First-principles data

* B1 RbI: r²SCAN+rVV10, corrected for spin-orbit coupling formation enthalpy -1.7 eV/atom; vs expt.: formation enthalpy = -334 kJ/mol (cubic, 298 K)
* CaCu5-type LaNi5: r²SCAN0 formation enthalpy -0.2 eV/atom; vs expt.: formation enthalpy = -158.9 kJ/mol, or -0.2745 eV/atom (298 K)